Calculated properties

| Crystal | Functional | Nearest surface Cu distance from adsorbate B [Å] | Intra-adsorbate B–O bond length [Å] | Intra-adsorbate O–C bond length [Å] | Longest C-C bond length in the adsorbate [Å] | Longest C–N bond in the adsorbed species [Å] |
|---|---|---|---|---|---|---|
| BOCH(CH2N(CH3)2)(CH3) on Cu(111) | rev-vdW-DF2 | 2.04 | 1.33 | 1.47 | 1.54 | 1.48 |